Formula, System, Theory, Remark, Mean energy of the minority-spin Ta d level in the conduction band (above the valence band edge) [eV], Bottom of the minority-spin Ta d level in the conduction band (above the valence band edge) [eV], Top of the minority-spin Ta d level in the conduction band (above the valence band edge) [eV], Filling of the minority-spin Ta d level in the conduction band [%], Share on Ta of the minority-spin Ta d level in the conduction band [%]
Zn2SnO4 (P4122) with 12.5% Ta substitution for Zn (3.1×10²¹ cm⁻³), "dopants: neutral and periodic, site neighbors: 6 O, lattice: undoped r2SCAN, site symmetry: 1, SOC: off", LAK on r2SCAN geometries, not checked against measurements; its carriers are neither clearly free nor bound, 5.54, 4.88, 6.29, 0.0, 49